Li2LaNb2O7 (I4/mmm), (103) surface by r²SCAN => surface energy σ 1.04 J/m2
Pb2Te3(112) surface (C2/c, no. 15) by r2SCAN+rVV10 => surface energy σ 0.42 J/m2
Rb2Te2 (P-62m), (11-22) surface by r2SCAN+rVV10 => surface energy σ 0.29 J/m2
Mn2Fe3Al3(112) surface (Immm, no. 71) by r²SCAN => surface energy σ 1.93 J/m2
UNiAs2 (P4/nmm), (103) surface by r²SCAN => surface energy σ 1.17 J/m2
CaEuTbNbO6(001) surface (P-1, no. 2) by r²SCAN => surface energy σ 1.15 J/m2
CdZn3O4 (P-43m), (110) surface by r2SCAN+rVV10 => surface energy σ 1.22 J/m2
ZnScGaO4(0001) surface (R3m, no. 160) by r2SCAN+rVV10 => surface energy σ 1.89 J/m2
LaCuSe2(011) surface (P2_1/c, no. 14) by r²SCAN => surface energy σ 0.46 J/m2
VFe6Ge(001) surface (P4/mmm, no. 123) by r²SCAN => surface energy σ 2.04 J/m2
Li2CuSb(111) surface (F-43m, no. 216) by r²SCAN (remark: may be polar) => surface energy σ 0.60 J/m2
Pt8In2P (P4/mmm), (112) surface by r²SCAN => surface energy σ 1.48 J/m2
ordered MgSe0.5S0.5(11-20) surface (R3m, no. 160) by r²SCAN => surface energy σ 0.58 J/m2
Zr2RuGa3 (Pm), (20-1) surface by r²SCAN => surface energy σ 1.37 J/m2
HfTiN(111) surface (Pmn2_1, no. 31) by r²SCAN => surface energy σ 2.24 J/m2
Zr2Co3Ge4 (Cmce), (101) surface by r²SCAN => surface energy σ 1.40 J/m2
Zr2Co2In(110) surface (P4/mbm, no. 127) by r²SCAN => surface energy σ 1.87 J/m2
CdPo(211) surface (F-43m, no. 216) by r2SCAN+rVV10 => surface energy σ 0.41 J/m2
Zn3Al2Te6(041) surface (C2, no. 5) by r2SCAN+rVV10 => surface energy σ 0.54 J/m2
Ca3MoO6 (P21/c), (001) surface by r²SCAN => surface energy σ 1.04 J/m2
BaAgGa6 (P4/mmm), (201) surface by r²SCAN => surface energy σ 0.81 J/m2
BaZnPF(201) surface (P4/nmm, no. 129) by r²SCAN => surface energy σ 0.66 J/m2
Tl3AlCl6 (Cmc21), (130) surface by r2SCAN+rVV10 => surface energy σ 0.15 J/m2
Hf3ZnN(010) surface (Cmcm, no. 63) by r2SCAN+rVV10 => surface energy σ 2.42 J/m2
CrFe11Si4(10-11) surface (R-3m, no. 166) by r²SCAN => surface energy σ 2.32 J/m2
MgInF5(20-3) surface (C2/c, no. 15) by r²SCAN (remark: perhaps lowered by a distortion) => surface energy σ 0.29 J/m2
Gd(CN2)Cl(001) surface (P2_1/m, no. 11) by r²SCAN => surface energy σ 0.29 J/m2
Li2ZrO3(021) surface (C2/m, no. 12) by r²SCAN => surface energy σ 0.87 J/m2
fersmite (CaNb2O6), (310)-oriented surface by GGA-PBEsol => surface energy σ 0.99 J/m2
MgCoNi (Imma), (121) surface by r²SCAN => surface energy σ 1.83 J/m2
pyrite-type RhSe2(211) surface by r²SCAN => surface energy σ 0.51 J/m2
RbCO2N3(011) surface (Pm, no. 6) by r²SCAN => surface energy σ 0.07 J/m2